Calculated properties

compound	theory	remark	bond dissociation enthalpy (BDE) at 298 K [kJ mol⁻¹]
gas-phase reaction BCl2(NH2) → BCl(NH2) + Cl	CCSD(T)//PBE0-D3(BJ)	not checked against measurements	498.5